First-principles data

- CuLaP2Rh [I-4m2, tetragonal]: DFT (r2SCAN) shear modulus 64.0 GPa, Young's modulus 164 GPa, Poisson ratio 0.28, density 7.34 g/cm³, hydrostatic bulk modulus 124 GPa, universal anisotropy index 0.39
- CrMn2Se4 [P-1, triclinic]: DFT (r2SCAN) shear modulus 32.7 GPa, Young's modulus 82.5 GPa, Poisson ratio 0.26, density 5.61 g/cm³, hydrostatic bulk modulus 54.3 GPa, universal anisotropy index 0.63
- BaH6N3Rb [C2/c, monoclinic]: DFT (r2SCAN) shear modulus 9.0 GPa, Young's modulus 23.0 GPa, Poisson ratio 0.28, density 2.99 g/cm³, hydrostatic bulk modulus 16.2 GPa, universal anisotropy index 1.1
- MnIr3Al2 [P4/mmm]: DFT (r2SCAN) shear modulus 128 GPa, Young's modulus 326 GPa, Poisson ratio 0.27, density 13.9 g/cm³, hydrostatic bulk modulus 238 GPa, universal anisotropy index 0.12
- Cu4PdSr [P-6m2, hexagonal]: DFT (r2SCAN) shear modulus 39.6 GPa, Young's modulus 105 GPa, Poisson ratio 0.33, density 7.66 g/cm³, hydrostatic bulk modulus 98.8 GPa, universal anisotropy index 0.15
- Au2BaS4Sn [C2221, orthorhombic]: r²SCAN+rVV10 shear modulus 15.5 GPa, Young's modulus 40.8 GPa, Poisson ratio 0.32, density 6.40 g/cm³, hydrostatic bulk modulus 34.4 GPa, universal anisotropy index 0.69; vs experiment: density = 6.418 g/cm³ (X-ray density)
- scheelite-type H4NO4Tc: r²SCAN+rVV10 shear modulus 10.7 GPa, Young's modulus 28.5 GPa, Poisson ratio 0.33, density 2.85 g/cm³, hydrostatic bulk modulus 27.0 GPa, universal anisotropy index 0.96; vs experiment: density = 2.73 g/cm³
- Ca2MgPt7P3 [I-4m2]: DFT (r2SCAN) shear modulus 57.5 GPa, Young's modulus 154 GPa, Poisson ratio 0.34, density 11.9 g/cm³, hydrostatic bulk modulus 161 GPa, universal anisotropy index 0.01